First-principles data

the gas-phase protolysis BBr2OH + H2O → BBr(OH)2 + HBr by PBE0-D3(BJ)//ωB97X-D3(BJ) (remark: the same calculation in ωB97M-V missed its lab check on activation energies) -> enthalpic barrier at 298 K from infinitely separated reactants along the singlet reaction path 19.3 kJ mol⁻¹
SiO2 (amorphous, Si:OH = 6:1, model formula Si36O75H6), reaction Si-OH + H2S → Si-SH + H2O of one molecule with one Si-OH bond, at one 1.61 Å bond selected for a low transition-state energy, attacked Si coordinated by 4 O, leaving O by 1 H and 1 Si, Si–O–H angle 119° by PBE0-D3(BJ) on r²SCAN+rVV10 geometries (remark: barely checked against measurements; the glass is a bond-switching model; probably about 0.2 eV too low, to judge by coupled cluster on molecules; the highest of 2 saddles) -> ΔE‡ (relative to the separated gas molecule and glass) 1.23 eV, activation energy relative to the molecule's lowest-energy state next to the bond 1.71 eV
NH-terminated TiN(111) (1 ML of NH on the sites of the next N layer), surface N atom (bonded to 3 Ti, and to Mg of the adsorbate; level with the adsorbate-free surface's top heavy atom) beside the adsorbed product of the step N-H* + MgCp2 → N-Mg(C5H5)* + CpH, surface concentration Γ = 1.08 nm⁻² by r²SCAN ΔSCF on r²SCAN+rVV10 geometries (remark: its lab check passed, but had no case like this; an idealized termination; the product may have lower forms) -> N 1s BE (vs. E_F, one-point calibration to experiment) 395.74 eV, N 1s relative binding energy (substrate line set to zero) -1.48 eV, N 1s CLS in the initial-state approximation, relative to the substrate peak -1.47 eV, N 1s core-level shift from the substrate line (final-state part only) -0.01 eV
cyclo[CH(SiI2)CHCHCHCH]* -> (Cp)* + SiI2* on Si-terminated Mo5Si3(110) by r²SCAN+rVV10//rev-vdW-DF2 (remark: the same calculation in rev-vdW-DF2 missed its lab check) -> activation energy (E_a) relative to the adsorbed reactant state 1.00 eV
Ga-site Sn with added H close to the a-Al2O3/a-InGaZnO4 interface, 2.5 Å into the a-InGaZnO4 from interface 2 by HISS (remark: one site in one model; the glass itself may hold the carrier; includes a wider rearrangement of the stack; the same calculation in HSE06 missed its lab check) -> ε(+2/0) − E_VBM, a-InGaZnO4 3.45 eV
gas-phase reaction Lu(OMe)3 → LuH(OMe)2 + HCHO by transition-state theory on PBE0-D3(BJ) (remark: not checked against measurements; the saddle lies below the separated products) -> log10 of the first-order rate coefficient at the high-pressure limit, in s⁻¹, at 200 °C -10.1, log10 of the first-order rate coefficient at the high-pressure limit, in s⁻¹, at 300 °C -5.0, log10 of the first-order rate coefficient at the high-pressure limit, in s⁻¹, at 400 °C -1.5
the reaction Al(C2H5)2Cl* → Al(C2H5)Cl* + C2H5* on Al-terminated Ni2Al3(10-11) by r²SCAN+rVV10//rev-vdW-DF2 (remark: this method puts whole depositions too far uphill) -> Δ_rE for separately adsorbed species -0.43 eV
reaction Al(N(CH3)2)2(Me-amd)* → Al(N(CH3)2)2* + Me-amd* on Al/Cu-terminated θ-CuAl2(101), Me-amd: N,N'-dimethylacetamidinate by RPBE//rev-vdW-DF2 (remark: this method puts whole depositions too far uphill) -> Δ_rE for separately adsorbed species -0.02 eV
B diffusion along the coincidence interface of Cu(111) with N-terminated WC-type TaN(0001), 4:3 surface unit cells, twist angle 30°, in-plane strain in TaN of -0.6% and -0.6% by RPBE (remark: the same calculation in r2SCAN missed its lab check; an idealized interface) -> segregation energy relative to the most stable site in bulk Cu (negative = favourable) -1.07 eV
baddeleyite-type hafnium dioxide, complex formed by a sulfur atom occupying an oxygen lattice site and a titanium atom occupying a hafnium lattice site (S_O–Ti_Hf), charge -2, spin 1, on the O site with 3 Hf at a mean 2.08 Å, about C1 symmetry, nucleus: S with 1 Ti at 2.33 Å and 3 Hf at 2.36 to 3.07 Å, part of the defect, 2.33 Å from the atom with the most spin by HSE06 (remark: the isotropic part lacks core polarization) -> A_iso(³³S) -5.98 MHz, b(³³S) [A∥ = a + 2b] 0.24 MHz
gas-phase oxygen atom transfer (OAT) reaction of Mo(CH2CHCHCH2)2 with N2O forming MoO(CH2CHCHCH2)2 and N2 by ωB97M-V//ωB97X-D3(BJ) (remark: this method missed its lab check on activation energies; a far lower saddle may exist) -> transition-state enthalpy relative to the separated reactants at 298 K for the triplet pathway -48.8 kJ mol⁻¹
Ta2AlC (space group P6_3/mmc, No. 194), zinc atom occupying a carbon lattice site (Zn_C) by PBEsol on r²SCAN geometries (remark: not checked against measurements) -> heat of solution of zinc (references: bulk Zn, diamond-phase carbon) 5.42 eV